Simulation summary

Formula  System  Method  Remark  Result
(101) surface of α-cristobalite SiO<sub>2</sub> with a single-silanol density of 4.9 nm⁻²  C atom (in CHFeO2; bonded to H and 2 O) of the adsorbed product of the step O-Fe(C5H5)* + HCOOH → O-Fe(O2CH)* + CpH (earlier: FeCp2 binds at O-H and loses Cp as CpH), surface coverage 0.61 nm⁻²  r²SCAN on r²SCAN+rVV10 geometries  the product may have lower forms; less sure, as electrons probably drifted into a level that the hole pulls down  Bader charge of C (with the core hole, counting its charge) 0.45 e; local spin moment of C (with the core hole) -0.17 μB; adsorbate's gain of Bader electrons with the core hole (which overstates the charge transfer) 0.25
β-Si3N4(0001) with 6.0 NH2 and 6.0 NH per nm²  C atom (in a molecule with no bond to the surface; bonded to 4 C; one of 2 alike) of intact adsorbed 2,2,6,6-tetramethyl-3,5-heptanedione (enol), coverage 0.67 per nm²  r²SCAN on r²SCAN+rVV10 geometries  -  Bader charge of C (ground state) 0.09 e; Bader charge of C (with the core hole, counting its charge) -1.01 e; adsorbate's gain of Bader electrons with the core hole (which overstates the charge transfer) 0.05; range of the initial-state C 1s shifts over the like atoms (highest less lowest) 0.21 eV
clean Cu(111) surface  C atom (bonded to 2 F, and to 2 Cu of the surface) of intact adsorbed CF2, surface coverage 1.14 nm⁻²  r²SCAN on r²SCAN+rVV10 geometries  -  Bader charge of C (ground state) 0.97 e; Bader charge of C (with the core hole, counting its charge) 0.25 e; adsorbate's gain of Bader electrons with the core hole (which overstates the charge transfer) 1.19
H–Si(110) (one Si–H bond per top-layer atom)  C atom (in C5H3F6O2; bonded to H and 2 C) of reacted hexafluoroacetylacetone (enol) (turned into C5H3F6O2 (with H from the slab, on Si)), surface coverage 0.80 nm⁻²  r²SCAN on r²SCAN+rVV10 geometries  other products may be lower  Bader charge of C (ground state) 0.06 e; Bader charge of C (with the core hole, counting its charge) -1.21 e; adsorbate's gain of Bader electrons with the core hole (which overstates the charge transfer) 0.11
hydroxylated α-Al<sub>2</sub>O<sub>3</sub>(0001) surface with 15.3 bridging OH groups per nm²  C atom (in a molecule with no bond to the surface; bonded to 2 H and 2 C; one of 4 alike) of intact adsorbed HexSH, surface coverage 0.73 nm⁻²  r²SCAN on r²SCAN+rVV10 geometries  -  Bader charge of C (ground state) 0.06 e; Bader charge of C (with the core hole, counting its charge) -1.06 e; adsorbate's gain of Bader electrons with the core hole (which overstates the charge transfer) 0.06; range of the initial-state C 1s shifts over the like atoms (highest less lowest) 0.16 eV
clean Ru(0001) surface  C atom (bonded to 3 H and Hf, and to 3 Ru of the surface) of intact adsorbed HfCp2Me2, surface coverage 0.99 nm⁻²  r²SCAN on r²SCAN+rVV10 geometries  partly dissociated, with a bond stretched by over 18%  Bader charge of C (ground state) -0.43 e; Bader charge of C (with the core hole, counting its charge) -1.13 e; adsorbate's gain of Bader electrons with the core hole (which overstates the charge transfer) 0.82
clean W(110) surface  C atom (bonded to H and 2 C, and to W of the surface; one of 2 alike) of intact adsorbed benzotriazole, surface coverage 0.88 nm⁻²  r²SCAN on r²SCAN+rVV10 geometries  -  Bader charge of C (ground state) -0.24 e; Bader charge of C (with the core hole, counting its charge) -1.26 e; adsorbate's gain of Bader electrons with the core hole (which overstates the charge transfer) 0.85; range of the initial-state C 1s shifts over the like atoms (highest less lowest) 0.26 eV
clean Mo(110) surface  C atom (bonded to 3 H and C; one of 3 alike) of intact adsorbed (3-aminopropyl)triethoxysilane, surface coverage 0.65 nm⁻²  r²SCAN on r²SCAN+rVV10 geometries  the hole is probably overscreened in this small cell  Bader charge of C (with the core hole, counting its charge) -1.11 e; adsorbate's gain of Bader electrons with the core hole (which overstates the charge transfer) 0.47
4H-carborundum  carbon–chlorine complex (C<sub>Si</sub>–Cl<sub>C</sub>), 4H polytype, +3 charge state, Si site with 4 C neighbors at 1.88–1.89 Å and C site with 4 Si neighbors at 1.88–1.90 Å  DFT-r2SCAN  -  Bader charge of C (one atom 1.2 Å from the defect's centre) -0.01 e; Bader charge of C (mean over 3 atoms 2.0 Å from the defect's centre) -1.79 e; Bader charge of Si (mean over 3 atoms 2.9 Å from the defect's centre) 2.73 e; Bader charge of Si (mean over 4 atoms 3.1 Å from the defect's centre) 2.71 e; Bader charge of C (one atom 3.3 Å from the defect's centre) -2.71 e; Bader charge of Si (mean over 3 atoms 3.7 Å from the defect's centre) 2.72 e
bare monoclinic HfO2(-111)  C atom (in C11H10Co2O5; bonded to O and Co; one of 4 alike) of the adsorbed product of the step CCTBA → CO* + C11H10Co2O5* (CCTBA dissociates at its Co-C bond), coverage 0.76 per nm²  r²SCAN on r²SCAN+rVV10 geometries  the product may have lower forms; less sure, as electrons probably drifted into a level that the hole pulls down  Bader charge of C (with the core hole, counting its charge) 0.45 e; adsorbate's gain of Bader electrons with the core hole (which overstates the charge transfer) 0.18